Simulation summary

## a-InGaO (In:Ga = 2:1), In atom (bonded to 6 O at 2.07 to 2.43 Å), defect-free, quenched sample 4
HSE06 on r²SCAN geometries results
remark: such values missed their lab check, which had only other elements; a learned potential made the glass
indium-115 quadrupolar coupling C_Q: 229 MHz

## amorphous mixed oxide of indium, gallium and zinc in the atomic proportions 3:2:1, In atom (bonded to 5 O and 1 H; to 6 O without the defect; 1.96 Å from the defect) at an O vacancy holding one H (charge +1; as H on metal; the missing O was bonded to 1 In, 2 Ga and 1 Zn; nearest metals Ga at 1.8 Å, In at 2.0 Å, Ga at 2.6 Å, Zn at 3.1 Å and Ga at 3.2 Å)
LAK on r²SCAN geometries results
remark: such values missed their lab check, which had only other elements; a learned potential made the glass
indium-115 quadrupolar coupling C_Q: 191 MHz

## a-InZnO (In:Zn = 2:1), In atom (bonded to 5 O at 2.08 to 2.23 Å), defect-free, quenched sample 8
DFT-r2SCAN results
remark: such values missed their lab check, which had only other elements; a learned potential made the glass
indium-115 quadrupolar coupling C_Q: -153 MHz
electric field gradient asymmetry parameter: 0.74

## amorphous mixed oxide of indium, gallium and zinc in the atomic proportions 3:1:1, In atom (bonded to 5 O; 3.70 Å from the defect) at an O vacancy holding one H (charge +1; as H on metal; the missing O was bonded to 2 In and 2 Zn; nearest metals Zn at 1.9 Å, Zn at 1.9 Å, In at 2.1 Å, In at 2.5 Å and Zn at 3.7 Å)
DFT-r2SCAN results
remark: such values missed their lab check, which had only other elements; a learned potential made the glass
indium-115 quadrupolar coupling C_Q: 129 MHz
electric field gradient asymmetry parameter: 0.67

## a-InZnO (In:Zn = 5:1), In atom (bonded to 5 O at 2.05 to 2.39 Å), defect-free, quenched sample 3
DFT-r2SCAN results
remark: such values missed their lab check, which had only other elements; a learned potential made the glass
indium-115 quadrupolar coupling C_Q: -326 MHz
electric field gradient asymmetry parameter: 0.24

## a-InGaO (In:Ga = 3:1), In atom (bonded to 6 O; 3.89 Å from the defect) at an O vacancy holding two H (charge 0; as two H on metals; the missing O was bonded to 3 In and 1 Ga; nearest metals Ga at 2.1 Å, In at 2.2 Å, In at 2.2 Å, In at 2.3 Å and In at 3.6 Å)
HSE06 on r²SCAN geometries results
remark: such values missed their lab check, which had only other elements; a learned potential made the glass
indium-115 quadrupolar coupling C_Q: 106 MHz

## amorphous In-Ga-Zn oxide (In:Ga:Zn = 2:1:3), In atom (neighbours O at 2.09, 2.21, 2.21, 2.23 and 2.37 Å; H at 1.88 Å; nearest metal Zn at 2.95 Å; 1.88 Å from the defect) at an O vacancy holding one H (charge -1; as H on metal; the missing O was bonded to 2 In, 1 Ga and 1 Zn; nearest metals In at 2.0 Å, In at 2.2 Å, Zn at 2.5 Å, Ga at 3.0 Å and Zn at 3.1 Å)
LAK on r²SCAN geometries results
remark: such values missed their lab check, which had only other elements; a learned potential made the glass; metals trap two of the electrons, and in HSE06 such forms are almost never as stable as charge +1
indium-115 quadrupolar coupling C_Q: -259 MHz
electric field gradient asymmetry parameter: 0.67

## amorphous In-Ga-Zn oxide (In:Ga:Zn = 10:1:1), In atom (bonded to 6 O; to 5 O without the defect; 3.76 Å from the defect) at interstitial H (charge -1; as H on metal; nearest metals Zn at 1.8 Å, In at 1.9 Å, In at 2.9 Å, In at 3.3 Å and In at 3.4 Å)
HSE06 on r²SCAN geometries results
remark: such values missed their lab check, which had only other elements; a learned potential made the glass; the structure isn't a minimum in HSE06; usually not the lowest form at this charge
indium-115 quadrupolar coupling C_Q: 182 MHz